First-principles data

r2SCAN+rVV10 run on InBF4 (Pnma), (011) surface finished: E_surf = 0.20 J/m2
r2SCAN+rVV10 run on GeSi2C3 (Cmc21), (010) surface finished: E_surf = 2.66 J/m2
r2SCAN+U+rVV10 run on triclinic B2 Cu3 O6 (P-1, #2), (100)-oriented surface finished: E_surf = 0.60 J/m2
r2SCAN+rVV10 run on tetragonal Cd1 Ge1 N2 (I-42d, #122), (110)-oriented surface finished: E_surf = 1.88 J/m2